Computed values

Within DFT (LDA), arsenic replacing selenium in SbSeCl in P6_3mc (sublattice concentration 1/18) (remark: doubtful: the moment doesn't fit the electron count, so bands are partly filled on this k-mesh) is found to have a net spin moment of the cell of 0.630 μB and a largest spin moment on one atom of 0.064 μB.

Ni substituting for Co in MgZrIrCo in F-43m (1 in 8) was studied in DFT (LDA) (remark: doubtful), where its net spin moment of the cell equals 0.000 μB.

Antimony replacing tellurium (site 2 of 3) in Pt3VSe5Te3 in P3m1 (sublattice concentration 1/9) was studied in HSE03, where its net spin moment of the cell equals 5.395 μB and its largest spin moment on one atom equals 1.956 μB.

Within HLE16, La substituting for Sr in Sr3ScRhO6 in R-3c (1 in 12) is found to have a net spin moment of the cell of 0.999 μB and a largest spin moment on one atom of 0.319 μB.

Sodium replacing cadmium in CdSiP2 chalcopyrite (sublattice concentration 1/8) was studied in DFT-PBEsol, where its net spin moment of the cell equals 0.926 μB and its largest spin moment on one atom equals 0.093 μB.

Within r2SCAN+D3(BJ)-ATM, a neutral vacancy on the aluminum sublattice (site 4 of 5) in InAl7N8 (indium aluminum nitride) in Cm (32 atoms per supercell) is found to have a net spin moment of the cell of 3 μB and a largest spin moment on one atom of 0.611 μB.

Within rVV10, zinc replacing indium in GaInSeTe in P6_3mc (sublattice concentration 1/8) (remark: doubtful: the moment doesn't fit the electron count, so bands are partly filled on this k-mesh) is found to have a net spin moment of the cell of 0.532 μB and a largest spin moment on one atom of 0.026 μB.

Within DFT-r2SCAN, a neutral vacancy on the barium sublattice in BaRuCoO5 (barium ruthenium cobalt oxide) in C2/c (32 atoms per supercell) (remark: doubtful) is found to have a net spin moment of the cell of 6 μB and a largest spin moment on one atom of 2.830 μB.

Within DFT-PBEsol, a neutral vacancy on the aluminum sublattice (site 1 of 2) in Y2In3Al3N8 (yttrium indium aluminum nitride) in P-4 (32 atoms per supercell) is found to have a net spin moment of the cell of 3 μB and a largest spin moment on one atom of 0.524 μB.

Nitrogen replacing oxygen (4-fold site) in CaTiO3 (calcium titanium oxide) in Imma (sublattice concentration 1/24) was studied in DFT-PBEsol, where its net spin moment of the cell equals 1 μB and its largest spin moment on one atom equals 0.551 μB.

Within BLYP+D3, a neutral vacancy on the oxygen sublattice (site 5 of 5) in K2N2O5 in P1 (54 atoms per supercell) is found to have a net spin moment of the cell of 2 μB and a largest spin moment on one atom of 1.195 μB.

Within DFT-PBEsol, Au substituting for Mg (site 1 of 3) in Mg3ZnO4 in Cm (1 in 12) is found to have a net spin moment of the cell of 1 μB and a largest spin moment on one atom of 0.342 μB.